| compound | symmetry | theory | remark | formation energy [eV/atom] |
|---|---|---|---|---|
| Mg4Pt4Zn3In | P-43m | vdW-DF-cx | doubtful: it includes the strain energy of another functional's geometry | -0.39 |
| Cu2 Ga1 Y2 | #65 | SevenNet-l3i5 (machine-learned potential) | - | -0.41 |
| Au2 Ca3 P2 Sr1 | #8 | PET-OMat-S (machine-learned potential) | - | -0.90 |
| Pt10 S7 Se1 | #1 | DFT-HSE06 | doubtful: it includes the strain energy of another functional's geometry | -0.44 |
| As2 Co2 Zr1 | #129 | MACE-MPA-0 (machine-learned potential) | - | -0.54 |
| Ge4 Si2 Ta2 Ti1 | #5 | DFT-r2SCAN | - | -0.33 |
| In3SbTe2 | Immm | OFR2 | doubtful: it includes the strain energy of another functional's geometry | -0.28 |
| Ni3 Zr5 | #115 | DFT-r2SCAN | - | -0.08 |